First-principles data

Q: What does HISS give for regular network Si-O bond near the interface of a-SiO2 with an a-Al2O3 overlayer (0.4 Å into the amorphous Al2O3 from interface 1, total charge 0, reaction: among the atoms of Si-O + a free H atom, a step that breaks Al-O, Al-O and Al-O and forms Al-O and O-H) (remark: one path at one site in one model; a more direct path may be much lower; not checked against measurements)?
A: The energy of the transition state relative to the neutral site alone and a free H atom is 2.04 eV.